Computed values

With r2SCAN meta-GGA, we obtain for triclinic CuWO4 [P-1] a nearest-neighbour W–O distance of 1.77 angstrom and a nearest-neighbour Cu–O distance of 1.93 angstrom.
With r2SCAN meta-GGA, we obtain for alpha-TeO2 a nearest-neighbour Te–O distance of 1.88 angstrom.
Calculations on Ag2HgSnTeSe3 [Cm] with r2SCAN+rVV10 yield a nearest-neighbour Sn–Se distance of 2.55 angstrom, a nearest-neighbour Ag–Se distance of 2.60 angstrom, a nearest-neighbour Hg–Se distance of 2.70 angstrom and a nearest-neighbour Hg–Te distance of 2.77 angstrom.
With r2SCAN meta-GGA, we obtain for Sr2Mn3Sb2O2 [I4/mmm] a nearest-neighbour Mn–O distance of 2.11 angstrom, a nearest-neighbour Sr–O distance of 2.65 angstrom and a nearest-neighbour Mn–Sb distance of 2.72 angstrom.
Calculations on SrV3O7 [Pnma] with r2SCAN+U yield a nearest-neighbour V–O distance of 1.61 angstrom and a nearest-neighbour Sr–O distance of 2.45 angstrom.
With r2SCAN meta-GGA, we obtain for Cu2ZnSiSe4 [Pmn2_1] a nearest-neighbour Si–Se distance of 2.29 angstrom, a nearest-neighbour Cu–Se distance of 2.39 angstrom and a nearest-neighbour Zn–Se distance of 2.44 angstrom.
With r2SCAN+rVV10, we obtain for LaTe2 [P4/nmm] a shortest Te–Te distance of 3.22 angstrom and a nearest-neighbour La–Te distance of 3.32 angstrom.
With r2SCAN+rVV10, we obtain for Ba4Sr5Au2 [P2/m] a nearest-neighbour Sr–Au distance of 3.16 angstrom, a nearest-neighbour Ba–Au distance of 3.17 angstrom and a shortest Sr–Sr distance of 4.31 angstrom.
Calculations on GaNbO4 [C2/m] with r2SCAN meta-GGA yield a nearest-neighbour Nb–O distance of 1.80 angstrom and a nearest-neighbour Ga–O distance of 1.89 angstrom.
With r2SCAN+rVV10, we obtain for tetradymite-type Sb2Te2Se a nearest-neighbour Sb–Te distance of 2.98 angstrom and a nearest-neighbour Sb–Se distance of 3.01 angstrom.
Calculations on CdCoCl4 [C2/m] with r2SCAN+U+rVV10 yield a nearest-neighbour Co–Cl distance of 2.46 angstrom and a nearest-neighbour Cd–Cl distance of 2.61 angstrom.
With r2SCAN meta-GGA, we obtain for V4C3 [Cmmm] a nearest-neighbour V–C distance of 2.00 angstrom.
With r2SCAN+rVV10, we obtain for Ta2PdSe5 [Cmcm] a nearest-neighbour Pd–Se distance of 2.49 angstrom and a nearest-neighbour Ta–Se distance of 2.57 angstrom.
Calculations on Sr3ScCrO6 [R-3c] with r2SCAN+U yield a nearest-neighbour Cr–O distance of 2.01 angstrom, a nearest-neighbour Sc–O distance of 2.14 angstrom and a nearest-neighbour Sr–O distance of 2.48 angstrom.
With r2SCAN meta-GGA, we obtain for Sr6Rh5O15 [R32] a nearest-neighbour Rh–O distance of 1.99 angstrom and a nearest-neighbour Sr–O distance of 2.46 angstrom.
With r2SCAN meta-GGA, we obtain for GdPt2Sn [P6_3/mmc] a nearest-neighbour Pt–Sn distance of 2.74 angstrom and a nearest-neighbour Gd–Pt distance of 3.02 angstrom.
With r2SCAN+U, we obtain for La2NiPtO6 [P21/c] a nearest-neighbour Pt–O distance of 2.03 angstrom, a nearest-neighbour Ni–O distance of 2.05 angstrom and a nearest-neighbour La–O distance of 2.39 angstrom.
With r2SCAN+U+rVV10, we obtain for Li2WBr6 [R-3] a nearest-neighbour W–Br distance of 2.56 angstrom and a nearest-neighbour Li–Br distance of 2.70 angstrom.
With r2SCAN+rVV10, we obtain for GaSe [C2/m] a shortest Ga–Ga distance of 2.44 angstrom and a nearest-neighbour Ga–Se distance of 2.47 angstrom.
Calculations on CaHg3Br8 [R-3m] with r2SCAN+rVV10 yield a nearest-neighbour Hg–Br distance of 2.83 angstrom and a nearest-neighbour Ca–Br distance of 2.88 angstrom.
Calculations on delafossite AgAlO2 [R-3m] with r2SCAN meta-GGA yield a nearest-neighbour Al–O distance of 1.92 angstrom and a nearest-neighbour Ag–O distance of 2.11 angstrom.
Calculations on PbLa2Br2 [P-3m1] with r2SCAN+rVV10 yield a nearest-neighbour La–Br distance of 3.11 angstrom and a nearest-neighbour Pb–La distance of 3.23 angstrom.
Calculations on Zn4InGaO7 [P6_3/mmc] with r2SCAN meta-GGA yield a nearest-neighbour Ga–O distance of 1.89 angstrom, a nearest-neighbour Zn–O distance of 1.96 angstrom and a nearest-neighbour In–O distance of 2.18 angstrom.
With r2SCAN meta-GGA, we obtain for rutile TiO2 a nearest-neighbour Ti–O distance of 1.95 angstrom.
With r2SCAN meta-GGA, we obtain for Ba6Sr2Mg [C2/m] a nearest-neighbour Sr–Mg distance of 3.62 angstrom, a nearest-neighbour Ba–Mg distance of 3.91 angstrom, a nearest-neighbour Ba–Sr distance of 4.25 angstrom and a shortest Ba–Ba distance of 4.38 angstrom.
Calculations on 1T-Ta2CS2 [P-3m1] with r2SCAN+rVV10 yield a nearest-neighbour Ta–C distance of 2.23 angstrom and a nearest-neighbour Ta–S distance of 2.48 angstrom.
Calculations on Bi2MnTe4 [R-3m] with r2SCAN+rVV10 yield a nearest-neighbour Mn–Te distance of 2.93 angstrom and a nearest-neighbour Bi–Te distance of 3.03 angstrom.
Calculations on Ba6IrIn [C2/m] with r2SCAN+rVV10 yield a nearest-neighbour Ba–Ir distance of 3.00 angstrom and a nearest-neighbour Ba–In distance of 3.48 angstrom.
With r2SCAN meta-GGA, we obtain for NiIr3O6 [P2/m] a nearest-neighbour Ir–O distance of 1.86 angstrom and a nearest-neighbour Ni–O distance of 2.10 angstrom.
With r2SCAN meta-GGA, we obtain for ThSiSe [I4/mmm] a shortest Si–Si distance of 2.83 angstrom and a nearest-neighbour Th–Se distance of 3.01 angstrom.
With r2SCAN meta-GGA, we obtain for CuMg2AlSe4 [I-42m] a nearest-neighbour Al–Se distance of 2.40 angstrom, a nearest-neighbour Cu–Se distance of 2.46 angstrom and a nearest-neighbour Mg–Se distance of 2.56 angstrom.
Calculations on Ge3O4 [P4_2/mbc] with r2SCAN meta-GGA yield a nearest-neighbour Ge–O distance of 1.90 angstrom.